At the r2SCAN+rVV10 level, monoclinic Cs3HoEr2Te6 (space group #12) shows a volume of 38 Å³/atom. At the r2SCAN+rVV10 level, monoclinic C18H18O4S2 (space group #5) shows an electron mass (along b) of 1.4 m_e, an electron mass (at 8° from c) of 6.0 m_e and an electron mass (at 8° from the normal to the bc plane) of 12 m_e. According to r2SCAN meta-GGA, LaNiAl5 (space group P4/mmm) has a resistivity times mean free path along worst axis of 24.2 ×10⁻¹⁶ Ω m². At the r2SCAN shifted to the HSE06 gap level, monoclinic Cs2K3NpO6 (space group #12) shows an onset of direct absorption at 1 per μm of 4.30 eV, a calculated onset above band gap of 1.01 eV, an onset of direct absorption at 10 per μm of 4.42 eV, a direct absorption at 589 nm of 0.00 per μm and an efficiency of an ideal solar cell 0.5 μm thick by direct absorption of 0.3 %. According to r2SCAN meta-GGA, rhombohedral Eu3SbO6 (space group #148) has a magnetic moment of 2.0 μB/atom. At the r2SCAN meta-GGA level, hexagonal ZrCo3B2 (space group #191) shows a plasma frequency of 4.59 eV, a rms Fermi velocity of 3.93 ×10⁵ m/s, a resistivity times mean free path of 10.5 ×10⁻¹⁶ Ω m², a lowest plasma frequency of 2.96 eV, a highest plasma frequency of 6.75 eV and a resistivity times mean free path along best axis of 5.01 ×10⁻¹⁶ Ω m². At the r2SCAN+rVV10 level, tetragonal CuAt (space group #87) shows a density of 7.30 g/cm³. At the r2SCAN+rVV10 level, monoclinic Cs3Pr2TmS6 (space group #12) shows a formation energy of -2.1 eV/atom.